At the r²SCAN level, a regular O atom (as a self-trapping site) near the interface of amorphous Al2O3 on amorphous InGa3Zn2O8 (5.8 Å into the amorphous InGa3Zn2O8 from interface 1, at a site bonded to 1 Ga + 2 In, Fermi level at the VBM of amorphous InGa3Zn2O8) (remark: one site in one model; not checked against measurements) shows a relative formation energy at q = 0, referenced to the neutral site as built of 0.00 eV.
According to HSE, a regular Si atom (as a self-trapping site) near the interface of HfO2/SiO2 on Si(001) (model 2) (0.5 Å into the amorphous HfO2 from interface 2, the first interface of SiO2 with HfO2, at a site bonded to 4 O, Fermi level at the VBM of Si) (remark: one site in one model; not checked against measurements) has a relative formation energy at q = 0, referenced to the neutral site as built of 0.00 eV.